Zr4ZnSiC2 in P-6m2 by PBEsol → ΔEf -0.70 eV per atom
ordered Mg0.25Cd0.5Zn0.25S in Pm by SevenNet-0 (machine-learned potential) → frequency of the lowest Γ-point optical mode (negative values denote imaginary frequencies) 48.96 1/cm
HfTa2Nb3C6 in P4mm by SCAN → mean density of states in a window of roughly ±0.4 eV centred on EF 0.325 states/eV per atom
Sc2O2S (scandium oxysulphide) in P-3m1 by N12 → CBM effective mass 0.84 m0
Ca3AtI5 in R3 by HSE06+D3 → ρ 4.169 g/cm³, average nearest-neighbour interatomic distance 3.153 Å, cell parameter a 7.846 Å, c 21.62 Å, avg. distance from At to its 3 NNs 3.228 Å, avg. distance from I to its 3 NNs 3.145 Å
MgAlGaO4 in Cmc2_1 by r2SCAN → calculated energy gap 4.68 eV
BaAg2SiSe4 in I222 by r2SCAN → CBM effective mass 0.23 m0
Ti5Ir in Cmmm by HSE06 → ΔEf -0.39 eV per atom
ordered Cs0.5K0.25Rb0.25CaSb in I4mm by PBEsol → highest Γ-point phonon frequency of the simulation cell 222.0 1/cm, enthalpy of mixing ΔH_mix from the P4mm end members CsRbCa2Sb2 and CsKCa2Sb2 0.098 meV per atom, Hill-averaged shear modulus GH 8.95 GPa, Hill-averaged Young's modulus 23.21 GPa, νH 0.296, longitudinal sound speed in the polycrystalline material 2.949 km s⁻¹
Sc2ZrO in Cmmm by HISS → mean density of states in a window of roughly ±0.2 eV centred on EF 0.531 states/eV per atom, average Fermi velocity 4.478 10⁵ m/s
ordered W0.75Mo0.25Se2 in P-6m2, +2.4% biaxial strain in the (0001) plane, other dimensions held by PBE0 → calculated minimum direct band gap 2.190 eV
PdPt5Cu2 in I4/mmm by HSE06 → mean density of states in a window of roughly ±0.2 eV centred on EF 0.606 states/eV per atom
TaTiN2 in Cmc2_1 by HSEsol → calculated energy gap 0.00 eV
ordered Cd0.25Zn0.75O in R3m, -2.4% biaxial strain in the (11-20) plane, other dimensions held by SevenNet-l3i5 (machine-learned potential) → frequency of the lowest Γ-point optical mode (negative values denote imaginary frequencies) 35.84 1/cm
KCdSbI5Br in P1 by optB88-vdW → CBM effective mass 0.75 m0
CaCo2O6 in P-31m, +0.75% uniaxial strain along [11-20] by PBEsol+DMFT → max. long-lived d moment (PM state) 1.400 μ_B, largest unscreened (instantaneous) d-shell local moment 2.001 μ_B, ratio of the quasiparticle effective mass to the band mass 2.810